At the GGA-PBEsol level, trigonal NbHfN2 (P-3m1) shows a formation energy of -1.6 eV/atom.
According to optPBE-vdW, In7As2Sb5 (R3m) (remark: doubtful: it includes the strain energy of another functional's geometry) has a formation energy of -0.1 eV/atom.
According to WC, TaAlW6 (P4/mmm) (remark: doubtful: it includes the strain energy of another functional's geometry) has a formation energy of 0.0 eV/atom.
At the r²SCAN level, monoclinic LuK3Br6 (C2/m) shows a formation energy of -2.1 eV/atom.